First-principles data

compound; space group; case; observed; method; remark; result
Cd3P2; Pn-3m; -; -; GGA-PBEsol; -; density of states within about 0.2 eV of the Fermi energy 0.115 states/eV per atom
Hf2GeSiO8; I-4m2; in the unit cell of Hf2SnSiO8; -; GGA-PBEsol; -; computed direct band gap 4.157 eV
HfMoN2; P-6; +1% uniaxial strain along [0001]; -; GGA-PBE; -; cell volume per atom 11.8 Å3/atom
beta-NaFeO2-type MgSiN2; -; uniaxially strained by -1% along [100]; -; GGA-PBE; -; "maximum first-shell bond length around magnesium 2.133 Å; average lateral strain 0.258 %"
Sn2ZrTiO6; P4mm; -; -; GW (G0W0 from PBEsol); -; computed Eg 2.93 eV
SiC; P3m1; -; SiC (hexagonal, P63mc): band gap 3.26 eV; PBE+D3(BJ); -; computed Eg 1.77 eV
WMo3N2; Imm2; (001) biaxial strain, ε = -1.5%; -; GGA-PBEsol; -; "maximum first-shell bond length around tungsten 2.113 Å; strain component in the direction normal to (001) 1.984 %"
Sn5S2Se2Te; R-3m; -; -; PW91; doubtful: it includes the strain energy of another functional's geometry; formation energy from the elements -0.46 eV atom⁻¹
CrNbO4; Cmcm; -; -; GGA-PBE; -; largest on-site spin moment 2.776 μ_B
YLu2AlN4; R3m; in the unit cell of YSc2AlN4; -; GGA-PBE; -; density of states within about 0.2 eV of the Fermi energy 0.015 states/eV per atom
LiSbS2; P4/mmm; -; -; GGA-PBEsol; -; total energy with respect to the R3m structure -116.8 meV per atom
AlAs; -; -; formation enthalpy -116.3 kJ/mol (298.15 K); WC; doubtful: it includes the strain energy of another functional's geometry; formation energy from the elements -0.46 eV atom⁻¹
Bi2Te3; -; 2D sheet; -; PET-OMat-S (machine-learned potential); -; average in-plane Young's modulus Y2D 41.54 N/m
MgScGaSnN4; Pm; -; -; HSE06+D3(BJ)-ATM; -; computed direct band gap 2.448 eV
PdNiSi; P3m1; uniaxially strained by +1.5% along [1-100], zero transverse strain; -; r²SCAN; doubtful: it relaxed to a cell whose proportions differ from the given one's by over 8%; "density of states within about 0.2 eV of the Fermi energy 0.397 states/eV per atom; strain energy per atom 2.305 meV per atom; uniaxial stress (+ tensile, − compressive) 3.889 GPa"
Al4SbAs3; P-43m; +1.5% biaxial strain in the (001) plane; -; r²SCAN; -; cell volume per atom 24.8 Å3/atom
diamond cubic Si; Fd-3m; -; bulk modulus 97.9 GPa (diamond, isothermal); WC; -; B0 90 GPa
Ga3PAs2; I-4m2; in the unit cell of Al3PAs2; -; GGA-PBEsol; -; "average nearest-neighbor distance ⟨dNN⟩ 2.420 Å; average of the 4 shortest interatomic distances from the Ga site 2.429 Å"
MoReSe4; P-6m2; -; -; LDA; -; "density of states within about 0.2 eV of the Fermi energy 0.620 states/eV per atom; largest on-site spin moment 0.000 μ_B"
Ti6AlN7; C2/m; -; -; GGA-PBE; -; average of the 6 shortest interatomic distances from the Ti site 2.125 Å
CaCdMo2O8; I-4; (100) biaxial strain, ε = -0.5%; -; SevenNet-l3i5 (machine-learned potential); -; cell volume per atom 13.3 Å3/atom
V2HF; P-4m2; -; -; MACE-MPA-0 (machine-learned potential); doubtful: it relaxed to a cell whose proportions differ from the given one's by over 8%; "single-crystal elastic constant C44 40.65 GPa; Poisson's ratio (Hill) 0.356; isotropic aggregate VP 6.321 km/s; polycrystalline transverse sound velocity 2.987 km/s; θD from elastic constants 419.4 K"
Pt6InAs; P4/mmm; -; -; PET-MAD-S 1.6 (machine-learned potential); -; formation energy from the elements -0.23 eV atom⁻¹
KCo2In9; P6/mmm; -; -; r²SCAN; -; density of states within about 0.4 eV of the Fermi energy 0.289 states/eV per atom